Within r2SCAN+rVV10, the reaction F* + H* → HF(g) (recombinative desorption) at the two atoms of one dimer (Si-F and Si-H) on otherwise passivated Si(001)-(2×1):Cl surface (in-plane supercell area of 2.36 nm²) (remark: this method missed its lab check on barriers; the saddle may be that of another motion) is found to have an activation energy of 2.85 eV, an E(TS) − E(adsorbed products) of 0.15 eV and an overall barrier height including desorption, max(E$_{j}$ − E$_{i}$) over all states i and later states j of 3.24 eV.

Within LAK on r2SCAN geometries, a Ga atom (bonded to 4 O; 3.23 Å from the defect) at interstitial H (charge +1; as a hydroxyl; nearest metals Ga at 2.5 Å, Zn at 2.6 Å, Ga at 3.2 Å, Zn at 3.3 Å and Ga at 3.3 Å) in a-GaZnO (Ga:Zn = 2:1) (remark: such values missed their lab check; a learned potential made the glass; includes a lasting rearrangement of the glass) is found to have a quadrupole interaction constant C_Q of the ⁷¹Ga nucleus of 16.5 MHz.

Within r2SCAN+rVV10, wurtzite GaN with Mg on 4.17% of the cation sites and Sn on 4.17% of the cation sites (stress-free, one quasi-random Ga44Mg2Sn2N48 cell) is found to have a mean Bader charge on Mg atoms of 1.70 e.

the sixth transition state in the aqueous cleavage of the Si-N bond of SiF3-NHSi(OH)3 (a cluster model of silicon nitride) by water (helped by H3PO4) (3 further explicit waters, etchant at 1 mol/L, associative path; at this point: Si-O breaks) was studied in B3LYP-D4/C-PCM, where its interatomic distance r(Si-N) for the bond to the departing group equals 1.950 angstrom and its magnitude of the imaginary frequency ν‡ equals 33 cm⁻¹.

Within PBEsol, interstitial H in a stack of amorphous Ta2O5 between TiN(001) electrodes with 5.2 more O per nm² (3.3 Å inside the electrode from interface 1, 8.6×10¹³ per cm²) (remark: one site in one model; not checked against measurements) is found to have a formation energy with the electron reservoir at the electrode Fermi level and H$_{2}$ molecules as the atomic reservoir of 2.08 eV.

Within r2SCAN, Ta_Al defect near the interface between amorphous Al$_{2}$O$_{3}$ and the amorphous InGaZnO$_{4}$ beneath it (0.4 Å into the amorphous Al2O3 from interface 2, at a site bonded to 4 O, Fermi level at the VBM of amorphous InGaZnO4, against bcc Ta and fcc Al) (remark: one site in one model; includes a wider rearrangement of the stack; not converged with the cell's size; not checked against measurements) is found to have a ΔH$_{f}$ (q = +2) of -2.87 eV.

Within RPBE on rescaled rev-vdW-DF2 geometries, the Mo_Co defect 1.9 Å beneath the Co/Si-terminated (110) surface of CoSi$_{2}$ (off-site relaxation of Mo) (remark: the same calculation in rev-vdW-DF2 missed its lab check on pure metals; metastable, as the impurity lies lower away from the site; reference state: metastable, as the impurity lies lower away from the site) is found to have a ΔE$_{seg}$ (this site minus the equivalent site at 3.8 Å depth) of -0.29 eV.

Within HSE06 (partly with r2SCAN force constants) + T-matrix and Boltzmann transport, Cd on Si's site in beta-Si3N4 (P63/m) (charge -2, no free-carrier scattering, averaged over directions) (remark: the same calculation in r2SCAN missed its lab check on dopants that give free carriers; the defect's scattering is probably a little low; this method makes the pure crystal's conductivity far too high) is found to have a phonon thermal conductivity at 300 K and a defect density of 1 × 10¹⁷ cm⁻³ of 203 W/m-K, a phonon thermal conductivity at 300 K and a defect density of 1 × 10¹⁸ cm⁻³ of 190 W/m-K, a κ$_{L}$ at 300 K with 1 × 10¹⁹ defects/cm³ of 135 W/m-K and a lattice heat conductivity for 1 × 10²⁰ defects per cubic centimetre at 300 K of 54.2 W/m-K.

Bismuth incorporated on the silicon sublattice in Si$_{2}$ON$_{2}$ (Cmc2$_{1}$) was studied in r2SCAN, where its bismuth Bader net charge at a total defect charge of -3 equals 1.10 e.

an K atom occupying an Ti site in amorphous Ti$_{35}$Al$_{15}$N$_{50}$ (averaged over sites) was studied in RPBE on r2SCAN geometries (remark: not checked against measurements; a learned potential made the glass; only 1 site gave a value; sites were chosen for an easy hop of the host's atom), where its solute–vacancy binding energy for an adjacent Ti vacancy (positive = attraction) equals 1.32 eV and its migration barrier into a neighboring Ti vacancy equals 0.09 eV.

An In atom (bonded to 5 O; 3.46 Å from the defect) at an O vacancy (charge +2; the missing O was bonded to 2 In and 1 Ga; nearest metals Ga at 1.8 Å, In at 2.4 Å, In at 2.6 Å, Zn at 3.2 Å and In at 3.5 Å) in amorphous multicomponent oxide with In, Ga and Zn cations in a mole ratio of 5:1:6 was studied in LAK on r2SCAN geometries (remark: such values missed their lab check, which had only other elements; a learned potential made the glass), where its quadrupole coupling constant C_Q of ¹¹⁵In equals 231 MHz.

a single Mn adatom on W(211) was studied in r2SCAN+rVV10 (remark: this method missed its lab check on barriers; the slab's magnetism may be an artefact), where its E$_{d}$ (hopping, easiest direction) equals 0.388 eV, its hopping diffusion barrier E$_{hop}$ along the next-easiest direction after the easiest equals 1.362 eV and its energy barrier for the exchange mechanism with a surface atom equals 2.353 eV.

Within r2SCAN-D4/SMD//B3LYP-D4, Si–N bond cleavage by H$_{3}$PO$_{4}$ together with H$_{3}$O⁺ in the silicon nitride cluster model Si(NHSiH$_{3}$)(NH$_{2}$)$_{2}$-NH$_{2}$ in aqueous solution (3 extra explicit H2O, [preassociated etchant] = 1 M, associative mechanism) (remark: this method missed its lab check; the change with temperature is unreliable; ωB97M-V's Si-N barriers are far below those from measured etch rates) is found to have a log10 of the Eyring rate constant per bond (s⁻¹) at 80 °C and 1 M preassociated etchant of 7.6 and a log10 of the Eyring rate constant per bond (s⁻¹) at 160 °C and 1 M preassociated etchant of 8.8.

Within RPBE//r2SCAN+rVV10, the etch step (*C)2(*CH)CH + CH3(g) → (*C)2(*CH)C• + CH4(g) (CH3• taking H) on diamond(100)-(2×1) with each dimer atom capped by one H (simulation cell of 1.01 nm²) (remark: r2SCAN+rVV10 missed its lab check on barriers; semilocal DFT tends to lower or remove radicals' barriers) is found to have an E$_{a}$ (from the adsorbed state) of 0.51 eV, an E(TS) − E(separated reactants) of 0.53 eV and an E(TS) − E(adsorbed products) of 0.69 eV.

The reaction HCl(g) → Cl* + H* (dissociative adsorption; Cl goes to the In adatom and H to the N rest atom) at an adatom and the nearest rest atom (bare In and bare N) on clean InN(000-1) with a 2×2 In-adatom reconstruction (A = 1.30 nm² per surface cell) was studied in RPBE//r2SCAN+rVV10 (remark: not checked against measurements), where its reaction energy relative to the separated reactants equals -3.30 eV.

Within HSE06, silicon incorporated on the arsenic sublattice neighboring silicon incorporated on the arsenic sublattice in ZB GaAs (charge -1, spin 1/2, about C2v symmetry, nucleus: Ga with 1 Si at 2.41 Å and 3 As at 2.46 to 2.49 Å, 2.41 Å from the atom with the most spin, mean of 2 alike) (remark: probably depends on the cell's size; the isotropic part lacks core polarization) is found to have a ⁶⁹Ga isotropic hyperfine coupling of 53.4 MHz and a ⁶⁹Ga anisotropic hyperfine parameter b (A∥ = a + 2b) of 15.8 MHz.

A self-supporting film (orientation (110), thickness 1.7 nm) of AuAl$_{2}$ (Fm-3m) (8-layer slab) was studied in r2SCAN, where its Fermi-level DOS per atom equals 0.337 states/(eV atom).

Within HSE06, hafnium incorporated on the zirconium sublattice neighboring lanthanum incorporated on the zirconium sublattice in baddeleyite (ZrO$_{2}$) (charge 0, spin 1/2, about C1 symmetry, nucleus: La with 7 O at 2.25 to 2.45 Å, part of the defect, 2.38 Å from the atom with the most spin) (remark: a lower, rearranged state exists; the isotropic part lacks core polarization) is found to have a smallest-magnitude principal value of the HFC tensor A(¹³⁹La) of 79.7 MHz, a lanthanum-139 principal hyperfine constant A$_{2}$ (second largest in magnitude) of 80.3 MHz and a ¹³⁹La A-tensor principal component (largest in magnitude) of 189 MHz.

gaseous V(vinyl)4 (name: tetravinylvanadium) was studied in ωB97X-D3(BJ), where its q$_{Hirshfeld}$(V) equals 0.42 e, its Hirshfeld charge on each vinyl ligand equals -0.11 e, its spin population (Hirshfeld) of the vanadium atom equals 1.01 and its Hirshfeld spin population on each vinyl ligand equals 0.00.

Within ωB97X-D3(BJ), the product complex of the gas-phase protolysis Ta(N(CH3)2)5 + CH3CH(CH3)OH → Ta(CH3CH(CH3)O)(N(CH3)2)4 + HN(CH3)2 (calculated as a singlet) is found to have a H-N internuclear distance for the bond formed in going from reactants to products of 1.02 angstrom and a Mayer bond order for the hydrogen–nitrogen bond established in the course of the reaction of 0.93.

Within r2SCAN ΔSCF, cadmium incorporated on the gallium sublattice neighboring tellurium incorporated on the phosphorus sublattice in zinc-blende GaP (charge 0, atom: Cd with 3 P at 2.46 Å and 1 Te at 2.78 Å, part of the defect) (remark: such values missed their lab check, which had only other elements; one k-point can split like atoms by about 0.3 eV) is found to have a Cd 3d core-level binding energy shift relative to substitutional Cd on the Ga site in charge state -1 of 0.55 eV, an initial-state component of the Cd 3d XPS chemical shift, referenced to cadmium substituting for gallium in the -1 charge state of 0.52 eV and a final-state contribution to the Cd 3d core-level shift relative to Cd on the Ga site in charge state -1 of 0.03 eV.

the reaction HCHO* → CH2* + O* on Rh(111) precovered with 1.9 (MeCp) per nm² (1.57 nm² cell) was studied in r2SCAN+rVV10//rev-vdW-DF2 (remark: not checked against measurements; the slab's lower magnetic state isn't used), where its reaction energy at infinite separation of the adsorbed species equals -0.33 eV.

Within r2SCAN ΔSCF, a Zn atom (neighbours O at 1.97, 1.99, 2.01 and 2.13 Å; nearest metal Zn at 2.85 Å; 2.23 Å from the defect) at interstitial H (charge +1; as a hydroxyl; nearest metals Zn at 2.2 Å, In at 2.6 Å, In at 2.7 Å, In at 2.7 Å and In at 2.9 Å) in a-InZnO (In:Zn = 1:1) (remark: not checked against measurements; a learned potential made the glass; without the cell's charged background, about 0.2 eV higher per unit of positive charge) is found to have a Zn 2p core-level shift (CLS) from the mean Zn binding energy in the pristine film of 0.31 eV.

Within DD-r2SCAN, boron incorporated on the carbon sublattice neighboring magnesium incorporated on the silicon sublattice in 4H-SiC (P6$_{3}$mc) (C(k) and Si(k) sites, spin moment 0 μB in the -1 charge state and 1 μB in the -2 charge state, with the -1 state in a metastable geometry) (remark: such values missed their lab check) is found to have a classical (Franck-Condon) emission energy for radiative electron capture at charge -1 of 1.21 eV, a vertical optical ionization energy, electron to the conduction band, initial charge state -2 of 2.05 eV, an E$_{em}$^vert (h⁺ capture, initial q = -2) of 1.45 eV and a vertical photoionization energy for hole emission from charge state -1 of 2.30 eV.

An In atom (bonded to 5 O; to 6 O without the defect; 2.71 Å from the defect) at interstitial H (charge -1; as H on metal; nearest metals In at 1.7 Å, In at 1.8 Å, In at 2.7 Å, Zn at 3.4 Å and Zn at 3.6 Å) in a-InZnO (In:Zn = 5:1) was studied in r2SCAN (remark: not checked against measurements; a learned potential made the glass; usually not the lowest form at this charge; without the cell's charged background, about 0.2 eV higher per unit of positive charge; with the core hole its sign may differ), where its initial-state ΔBE(In 1s) vs. the In mean in the defect-free film equals 0.24 eV and its initial-state In 1s core-level binding energy shift relative to the same atom in the defect-free structure equals -0.19 eV.

One impact of a neutral 25 eV Ar atom on pristine ruthenium (0001) surface (normal incidence, impact parameters 1.49 Å and 1.54 Å to two topmost Ru atoms, T = 0 K, at maximum force on the projectile) was studied in PBEsol on r2SCAN geometries (remark: not checked against measurements; one trajectory, not a mean), where its potential energy referenced to the undisturbed surface and a distant projectile equals 14.98 eV.

A hafnium vacancy in ordered Hf$_{0.5}$Zr$_{0.5}$O$_{2}$ (Pc) (total magnetic moment 1 μB for q = -1 and 0 μB for q = -2) was studied in r2SCAN + one-dimensional multiphonon theory with HSE06 coupling (remark: such values missed their lab check badly, and real capture can be far faster), where its direct multiphonon-emission cross section for conduction-band electron capture at 300 K, q = -1 equals 1.4e-23 cm².

Within r2SCAN+rVV10, the band of the antisymmetric deformation of CH3 bonded to In (2 modes per cell) at the reacting site after the step InMe3 → InMe2* + Me* on pristine Mo(110) slab (in-plane cell area of 1.1 nm²) (remark: not checked against measurements; the product may have lower forms) is found to have an out-of-plane IR intensity per cell of 0.1 km/mol.

Chromium incorporated on the titanium sublattice in TiSi$_{2}$ (Fddd) (rich limits from the elemental reference phases or the onset of spontaneous vacancy formation, neglecting secondary compound phases) was studied in r2SCAN (remark: not checked against measurements), where its solution energy of Cr under Ti-rich conditions, relative to bulk Cr equals 1.29 eV and its solution energy of Cr under Si-rich conditions, relative to bulk Cr equals -0.30 eV.

A Zn atom (bonded to 4 O; 3.40 Å from the defect) at an O vacancy with one H 2.2 Å away (charge -1; as H on metal; the missing O was bonded to 1 In, 1 Ga and 2 Zn; the metals nearest to the vacant site are Zn at 1.4 Å, Ga at 1.5 Å, Zn at 2.0 Å, In at 2.4 Å and Zn at 3.4 Å) in amorphous multicomponent oxide with In, Ga and Zn cations in a mole ratio of 4:2:3 was studied in r2SCAN (remark: not checked against measurements; a learned potential made the glass; it may ionize in a larger cell; metals trap two of the electrons, and in HSE06 such forms are almost never as stable as charge +1; without the cell's charged background, about 0.2 eV higher per unit of positive charge; with the core hole its sign may differ), where its initial-state ΔBE(Zn 1s) vs. the Zn mean in the defect-free film equals -0.21 eV and its initial-state Zn 1s core-level binding energy shift relative to the same atom in the defect-free structure equals 0.03 eV.

Within r2SCAN ΔSCF, a Zn atom (neighbours O at 1.94, 1.98 and 2.14 Å; H at 1.62 Å; nearest metal Zn at 2.93 Å; 1.62 Å from the defect) at an O vacancy holding one H (charge -1; as H on metal; the missing O was bonded to 1 Ga and 2 Zn; nearest metals Ga at 1.6 Å, Zn at 1.7 Å, Zn at 2.3 Å, Zn at 3.1 Å and Zn at 3.2 Å) in amorphous In-Ga-Zn oxide (In:Ga:Zn = 1:1:4) (remark: not checked against measurements; a learned potential made the glass; metals trap two of the electrons, and in HSE06 such forms are almost never as stable as charge +1; without the cell's charged background, about 0.2 eV higher per unit of positive charge) is found to have a Zn 2p core-level shift (CLS) from the mean Zn binding energy in the pristine film of 0.19 eV.

Al(acac)Cl adsorbed on Al-terminated Ni2Al3(10-11) (acac: acetylacetonate) was studied in rev-vdW-DF2, where its net Bader charge of the adsorbate equals -1.82 e, its ΔΦ upon adsorption (1 adsorbate per 1.21 nm²) equals 0.34 eV and its ω$_{max}$ of the adsorbate (harmonic) equals 3060 cm⁻¹.